Computed values

r2SCAN meta-GGA run on Al5 As1 P2 Sb2 (space group P1) finished: formation energy = -0.50 eV/atom
HSE06 hybrid DFT run on CaMg6In2 (space group P4/mmm) finished: density of states within about 0.2 eV of the Fermi level = 0.356 states/eV per atom